Calculations on tetragonal Sc5Te4 in I4/m with PBEsol yield a shear modulus of 21 GPa and a Young's modulus of 56 GPa.

Calculations on tetragonal NbPd6Zn in P4/mmm with r²SCAN yield a volume of 14.9 Å³ per atom.